Calculated properties

Calculations on tetragonal Sc₃Sb₂Te [I4/mmm, #139] with r2SCAN yield a volume of 25.4 Å³ per atom.
Calculations on orthorhombic Zn₂GaO₂N [Cmc2₁, #36] with HSE06 with spin-orbit coupling where it matters, over all directions yield a mean electron effective mass of 0.24 electron masses.
With r2SCAN, we obtain for cubic Ge₃P₄ [P4̄3m, #215] a net magnetic moment of 0.00 μB per atom.
With r2SCAN+U, we obtain for monoclinic Cu₂MgSiO₅ [C2/m, #12] a bulk modulus of 125 GPa.
Calculations on the hexagonal Zr₅Al₃N (101̄0) surface [P6₃/mcm, #193] with r2SCAN yield a surface energy of 1.73 J/m².
With r2SCAN+DMFT at 600 K with J = 1.1 eV and a fixed double counting, we obtain for Zr2MnFe3 [R-3m] (j: 1.1, double counting: fixed, bands: r2scan, kelvin: 600) a resistivity's change with a tenth of the assumed scattering rate of 3 %, a paramagnet's power factor at 600 K by DMFT of 0.1 μW/(cm K²) and a paramagnet's electronic thermal conductivity at 600 K by DMFT of 11.2 W/(m K).
With Boltzmann equation in r2SCAN, we obtain for tetragonal Be₂TeSe [I4̄2d, #122] a share of the lattice thermal conductivity that is tunnelling between modes at 300 K by the Boltzmann equation in r2SCAN of 0.00 %, a ratio of the best direction's lattice thermal conductivity to the worst's at 300 K by the Boltzmann equation in r2SCAN of 1.01, a lattice thermal conductivity in its worst direction at 300 K by the Boltzmann equation in r2SCAN of 42.04 W/(m K), a mean width of the phonons, as a share of their frequency, at 300 K by the Boltzmann equation in r2SCAN of 0.30 % and a mean lattice thermal conductivity in r2SCAN at 300 K of 42.2 W/(m K).
With r2SCAN, from the elastic constants, we obtain for Sr2ZnSi2O7 [P-421m] a longitudinal sound speed of a polycrystal of 6.26 km/s, a shear sound speed of a polycrystal of 3.39 km/s and a Debye temperature from the elastic constants of 469 K.
With r2SCAN, we obtain for Ti2MoIn [Fm-3m] a calculated band gap of 0.00 eV.
With r2SCAN, we obtain for Re7Ni9 [I4/mmm] a formation energy of 0.10 eV per atom.
With HSE06, we obtain for tetragonal CdZnTe₂ [I4̄2d, #122] a calculated least direct gap of 1.78 eV, a density of 5.62 g/cm³ and an energy above competing phases of 5 meV/atom.
Calculations on Cs2AgGaF6 [Fm-3m] with BSE on r2SCAN yield a linear dichroism of the F K edge of 0.00 Mb and a depth of the F K edge's first peak under the conduction band by the Bethe-Salpeter equation of 0.6 eV.
With r2SCAN, we obtain for orthorhombic LaNi₂Al₃ [Cmcm, #63] a bulk modulus of 105 GPa.
Calculations on PrScO3 [Pnma] with HSE06 (remark: 4f levels left out) yield a calculated least direct gap of 6.11 eV. Experimentally, it has a band gap of 4.74 eV.
Calculations on hexagonal Sc₄SbTe₃ [P6₃/mmc, #194] with r2SCAN+rVV10, with independent particles yield a film's extinction coefficient k at 365 nm of 1.49 and a film's refractive index n at 365 nm of 2.81.
Calculations on tetragonal PdPt₈ [I4/mmm, #139] with r2SCAN (remark: the magnetic order is undecided) yield a largest atomic moment of 0.39 μB, a magnetisation of 0.26 T, a size of the spin polarisation at Fermi level of 29 % and a lead of parallel spins over the best other order of 2 meV per magnetic atom.
Calculations on cubic InAl₃P₄ [P4̄3m, #215] with r2SCAN yield a bulk modulus of 85 GPa.
With PBEsol, we obtain for cubic Ba₃Ta₄O₁₂ [Im3̄m, #229] a bulk modulus of 202 GPa.
With HSE06, we obtain for monoclinic MgSb₂Se₄ [C2/m, #12] a calculated band gap of 1.55 eV.
With r2SCAN+rVV10, we obtain for orthorhombic NaInSn₂ [P2₁2₁2₁, #19] a volume of 29.5 Å³ per atom.
With r2SCAN, we obtain for the tetragonal MnFe₂Co₃ (110) surface [P4/mmm, #123] a work function of 4.80 eV.
Calculations on tetragonal Cs₃Cd₂F₇ [I4/mmm, #139] with HSE06 yield a calculated least direct gap of 6.66 eV.
Calculations on tetragonal MgZn₃Se₄ [I4̄2m, #121] with r2SCAN yield a shear modulus of 26 GPa and a Young's modulus of 68 GPa.
Calculations on Te2Se [P63mc] with r2SCAN+rVV10 yield a volume of 30.6 Å³ per atom.
Calculations on monoclinic Mg₃Ga₂Se₆ [C2, #5] with r2SCAN yield a density of 4.00 g/cm³, an energy above competing phases of 30 meV/atom and a cohesive energy of 3.46 eV/atom.
Calculations on orthorhombic GdTeBr [Pmmn, #59] with r2SCAN yield a volume of 37.1 Å³ per atom.
With r2SCAN, we obtain for InAlBi2 [I-42d] a density of 6.60 g/cm³, an energy above competing phases of 2 meV/atom, a cohesive energy of 2.68 eV/atom and a states at Fermi level of 0.00 per eV per atom.
Calculations on cuprite Cu₂O with HSE06 yield a calculated least direct gap of 2.03 eV. When Cu2O (Pn-3m) is measured, the band gap is 2.1 eV (cuprite).
With r2SCAN, we obtain for trigonal TiRhZn [P3̄m1, #164] a phonon-limited resistivity at 300 K along the best direction in r2SCAN, with any correction for spin-orbit coupling of 38.69 μΩ cm.
With HSE06, we obtain for orthorhombic PbMg₂O₄ [Imma, #74] a calculated band gap of 2.54 eV.
With r2SCANh, we obtain for monoclinic SrGa₄O₇ [C2/c, #15] a formation energy of -2.33 eV per atom.
With r2SCAN, we obtain for B20 PdGa a bulk modulus of 148 GPa.